Computed values

1. stannite Cu2CdSiTe4 (I-42m, No. 121), Cu monovacancy (V_{Cu}): a hydrogen-like model (on r2SCAN's band mass) (remark: a hydrogen-like estimate) acceptor energy level EA measured from the top of the valence band 0.05 eV, depth of the defect's deepest level from the nearer band edge 0.05 eV